Calculated properties

formula  space group  functional  remark  result
intermetallic Mo3Cu  Immm, no. 71  PBEsol  -  lowest zone-center optical phonon frequency (negative if imaginary) 122.3 cm⁻¹; total EPC strength λ 0.673; electronic mean free path at room temperature 3.716 nm
lutetium gold fluoride (LuAuF6)  R-3, no. 148  SevenNet-l3i5 (machine-learned potential)  doubtful: it relaxed to a cell whose proportions differ from the given one's by over 8%  enthalpy of formation -2.49 eV per atom
MgAg2SiSSe3  Cm  HSE06  -  calculated band gap 1.89 eV
Zr2Ta2GeSi  P4mm, no. 99  PET-MAD-S 1.6 (machine-learned potential)  -  V/N 17.7 Å^3/atom